Calculations on Si$_{0.71}$Ca$_{0.29}$O$_{1.71}$ glass with r²SCAN+rVV10 (remark: a learned potential made the glass) yield a Cahill-Pohl minimum thermal conductivity at 300 K of 0.99 W m-1 K-1, a Cahill-Pohl minimum thermal conductivity at high temperature of 1.1 W m-1 K-1, a longitudinal sound velocity v$_l$ of 5.49 km/s and a transverse speed of sound of 3.15 km/s. With r²SCAN+rVV10, we obtain for BNH glass (atomic ratio B:N:H = 64:29:7, mass density 3.092 g cm⁻³) (remark: a learned potential made the glass; the glass is under strong stress) a Cahill-Pohl minimum thermal conductivity at 300 K of 1.9 W m-1 K-1, a Cahill-Pohl minimum thermal conductivity at high temperature of 5.5 W m-1 K-1, a longitudinal sound velocity v$_l$ of 14.8 km/s and a transverse speed of sound of 8.91 km/s. Calculations on amorphous Si66Ca34 oxynitride with 19% N with r²SCAN+rVV10 (remark: a learned potential made the glass) yield a Cahill-Pohl minimum thermal conductivity at 300 K of 1.1 W m-1 K-1, a Cahill-Pohl minimum thermal conductivity at high temperature of 1.3 W m-1 K-1, a longitudinal sound velocity v$_l$ of 6.41 km/s and a transverse speed of sound of 3.54 km/s. Calculations on silicon calcium oxynitride glass (Si$_{0.87}$Ca$_{0.13}$O$_{0.877}$N$_{0.662}$) with r²SCAN+rVV10 (remark: a learned potential made the glass) yield a Cahill-Pohl minimum thermal conductivity at 300 K of 1.3 W m-1 K-1, a Cahill-Pohl minimum thermal conductivity at high temperature of 1.6 W m-1 K-1, a longitudinal sound velocity v$_l$ of 7.44 km/s and a transverse speed of sound of 4.35 km/s.